crystal	symmetry	case	method	remark	result
C1 Dy2 N2 O2	P-3m1	lattice fixed to that of La2CN2O2	DFT-PBEsol	-	density of states within about 0.2 eV of the Fermi level 2.016 states/eV per atom; spin polarisation near the Fermi level -100 %; largest spin moment on one atom 4.808 μB
Cu1 Ni3 Ti4	Pmmm	-	DFT-PBEsol	without LO-TO splitting	highest zone-center phonon frequency 281 cm-1
Mo1 Pd1 V2	P4/mmm	-	DFT-r2SCAN	-	density 8.843 g/cm³; mean distance to the nearest neighbour 2.620 Å; lattice constant a 3.082 Å; lattice constant c 6.013 Å; mean distance from the V site to its 14 nearest neighbours 2.824 Å
Al4 Cu1 Ru3	Pmmm	-	r²SCAN+rVV10	-	density of states within about 0.2 eV of the Fermi level 0.230 states/eV per atom
ordered Si1.5Ge0.5C3	Cm	-	MACE-MPA-0 (machine-learned potential)	doubtful: it relaxed to a cell whose proportions differ from the given one's by over 8%	formation energy 0.66 eV/atom
Ba2Y2Zn3Ag5	P1	-	DFT (LDA)	-	calculated band gap 0.00 eV
Sr3NF3	Pm-3m	-	DFT (LDA)	doubtful	mean electronic relative permittivity 3.844; long-wavelength refractive index (mean over directions) 1.960
S4 Se2 V3	P3m1	-	PBEsol+SOC	-	density of states within about 0.2 eV of the Fermi level 0.573 states/eV per atom; largest spin moment on one atom 0.749 μB; largest orbital moment on one atom, in size 0.008 μB